First-principles data

AsBiFe2V2 (#115) by r2SCAN -> volume 15.3 Å3/atom
MgSSe4Zn4 (#160), neutral selenium monovacancy (VSe) (site 1 of 4), supercell size: 30 atoms by r2SCAN -> mean outward displacement of first-shell atoms from the defect site -0.345 Å, largest host-atom relaxation distance 0.397 Å
hexagonal hafnium diboride(11-20) surface, film thickness 7.8 Å by PBEsol -> surface energy 3.99 J m-2
AlAs3Ga3Sb (#8) by MACE-MPA-0 (machine-learned potential) (remark: without LO-TO splitting) -> highest-frequency Γ mode without LO–TO splitting 315 1/cm
rock-salt yttrium bismuthide(001) surface, film thickness 12.7 Å by PBE -> surface energy 0.47 J m-2
HfS2Se2W (#6) by PBE+D3(BJ) -> heat of formation -0.93 eV/atom
indium (In), slab cut parallel to the (111) plane, around 9 Å in thickness by PBEsol -> vacuum work function 3.96 eV
β-nickel diarsenide, cobalt dopant on a nickel site (CoNi), 1 of 8 replaced by PET-OMat-S (machine-learned potential) -> substitution energy -0.05 eV
cubic scandium nitride by PBEsol -> average DOS within approximately ±0.2 eV of the Fermi level 0.028 states/eV per atom
pyrite-type ruthenium ditelluride, neutral tellurium monovacancy (VTe), supercell size: 24 atoms, chemical potential limit: Te-rich by MACE-MPA-0 (machine-learned potential) -> E_form 3.75 eV
Ge2S3Sn2Te (#6) by LDA -> harmonic mean of the directional hole effective masses 0.349 m0
MoPt2W (#25), lead dopant on a molybdenum site (PbMo), 1 of 8 replaced by PBEsol -> average DOS within approximately ±0.4 eV of the Fermi level 0.639 states/eV per atom